First-principles data

GGA-PBE run on ordered PtGe0.5Si0.5 (space group P21/m) finished: density of electronic states g(E) within roughly 0.2 eV on either side of the Fermi level = 0.259 states/eV per atom
r²SCAN run on RuFeCTe (space group Pmn21) finished: density of electronic states g(E) within roughly 0.2 eV on either side of the Fermi level = 0.610 states/eV per atom, largest atomic spin magnetic moment = 2.315 μB
rSCAN run on Pb2CGe (space group R3m), on the lattice of Sn2CGe finished: density of electronic states g(E) within roughly 0.2 eV on either side of the Fermi level = 0.196 states/eV per atom, average band velocity magnitude at EF = 5.690 10⁵ m/s
LDA run on ordered W0.125Mo0.875 (space group P2/m), +2.4% biaxial strain in the (100) plane finished: density of electronic states g(E) within roughly 0.2 eV on either side of the Fermi level = 0.641 states/eV per atom, mean in-plane normal stress in the tension-positive convention = 10.15 GPa
r²SCAN run on NbSSe, nanosheet, +1.5% biaxial strain in its plane finished: density of electronic states g(E) within roughly 0.2 eV on either side of the Fermi level = 0.973 states/eV per atom, energy difference ΔE with respect to the unstrained lattice = 6.231 meV/atom, avg. in-plane σ2D (tension > 0) = 1.971 N/m
GGA-PBE run on B2 AuZn (space group Pm-3m), at 4 GPa finished: density of electronic states g(E) within roughly 0.2 eV on either side of the Fermi level = 0.233 states/eV per atom, average band velocity magnitude at EF = 14.90 10⁵ m/s
GGA-PBEsol run on NaFeNb2O6 (space group P4/mmm), at 5 GPa (remark: doubtful: the cells may be in different spin or electronic states, so their differences needn't come from the stated change) finished: density of electronic states g(E) within roughly 0.2 eV on either side of the Fermi level = 0.609 states/eV per atom, spin polarization near EF = -74.88 %, largest atomic spin magnetic moment = 3.401 μB
r²SCAN run on ordered Ta0.25Nb0.75N (space group P3m1), at 6 GPa finished: density of electronic states g(E) within roughly 0.2 eV on either side of the Fermi level = 0.490 states/eV per atom
r²SCAN run on cubic tantalum monocarbide finished: density of electronic states g(E) within roughly 0.2 eV on either side of the Fermi level = 0.305 states/eV per atom, average band velocity magnitude at EF = 9.979 10⁵ m/s
MS2 run on SbBN2 (space group Pmmn) finished: density of electronic states g(E) within roughly 0.2 eV on either side of the Fermi level = 0.227 states/eV per atom
optB88-vdW run on TaSSe, nanosheet, on the lattice of MoSSe finished: density of electronic states g(E) within roughly 0.2 eV on either side of the Fermi level = 0.830 states/eV per atom
GGA-PBEsol run on TiMoC (space group P3m1), -0.5% uniaxial strain along [0001] finished: density of electronic states g(E) within roughly 0.2 eV on either side of the Fermi level = 0.651 states/eV per atom, average band velocity magnitude at EF = 2.132 10⁵ m/s, energy difference ΔE with respect to the unstrained lattice = 0.435 meV/atom, uniaxial stress σ (positive in tension) = -1.817 GPa
WC run on MnFeSSe, nanosheet (remark: doubtful) finished: density of electronic states g(E) within roughly 0.2 eV on either side of the Fermi level = 0.492 states/eV per atom, spin polarization near EF = -8.04 %, largest atomic spin magnetic moment = 2.419 μB
GGA-PBE run on LiPt3 (space group Pm-3m) finished: density of electronic states g(E) within roughly 0.2 eV on either side of the Fermi level = 0.573 states/eV per atom, average band velocity magnitude at EF = 5.223 10⁵ m/s
WC run on Co2Ag3Cu (space group P2/m) finished: density of electronic states g(E) within roughly 0.2 eV on either side of the Fermi level = 0.900 states/eV per atom, spin polarization near EF = -66.40 %, largest atomic spin magnetic moment = 1.686 μB
GGA-PBEsol run on Pt3Fe (space group C2/m) finished: density of electronic states g(E) within roughly 0.2 eV on either side of the Fermi level = 1.075 states/eV per atom, average band velocity magnitude at EF = 3.465 10⁵ m/s, spin polarization near EF = -22.69 %, largest atomic spin magnetic moment = 3.040 μB [measured: Pt3Fe (Cu3Au type, Pm-3m): ordered moment = 3.3 μB (for Fe, 0 K, saturation moment)]
LDA run on ZnSnN2 (space group P-6m2) (remark: doubtful) finished: density of electronic states g(E) within roughly 0.2 eV on either side of the Fermi level = 0.265 states/eV per atom
GGA-PBE run on hcp Hf (space group P63/mmc), +1.5% biaxial strain in the (10-10) plane, other dimensions held finished: density of electronic states g(E) within roughly 0.2 eV on either side of the Fermi level = 0.803 states/eV per atom, average band velocity magnitude at EF = 3.898 10⁵ m/s, energy difference ΔE with respect to the unstrained lattice = 8.312 meV/atom, mean in-plane normal stress in the tension-positive convention = 3.605 GPa
vdW-DF-C09 run on In2V2O3S3 (space group C2) finished: density of electronic states g(E) within roughly 0.2 eV on either side of the Fermi level = 0.419 states/eV per atom, spin polarization near EF = 82.31 %, largest atomic spin magnetic moment = 1.776 μB
revPBE run on Ni3AuCu2Sn2 (space group Pm), +2.4% biaxial strain in the (001) plane finished: density of electronic states g(E) within roughly 0.2 eV on either side of the Fermi level = 0.607 states/eV per atom, energy difference ΔE with respect to the unstrained lattice = 7.647 meV/atom, mean in-plane normal stress in the tension-positive convention = 3.183 GPa
GGA-PBEsol run on RhCo (space group R-3m) finished: density of electronic states g(E) within roughly 0.2 eV on either side of the Fermi level = 1.523 states/eV per atom, average band velocity magnitude at EF = 3.440 10⁵ m/s, spin polarization near EF = -27.08 %, largest atomic spin magnetic moment = 1.853 μB
WC run on TaWS2Se2 (space group P3m1), -1.5% biaxial strain in the (0001) plane finished: density of electronic states g(E) within roughly 0.2 eV on either side of the Fermi level = 0.441 states/eV per atom
GGA-PBE run on RuNi2Sn (space group Fm-3m) finished: density of electronic states g(E) within roughly 0.2 eV on either side of the Fermi level = 1.306 states/eV per atom, average band velocity magnitude at EF = 1.539 10⁵ m/s
GGA-PBEsol run on Bi2RuFeO6 (space group R3), +3% biaxial strain in the (0001) plane finished: density of electronic states g(E) within roughly 0.2 eV on either side of the Fermi level = 0.642 states/eV per atom, spin polarization near EF = 19.11 %, largest atomic spin magnetic moment = 3.616 μB, energy difference ΔE with respect to the unstrained lattice = 16.38 meV/atom, mean in-plane normal stress in the tension-positive convention = 7.495 GPa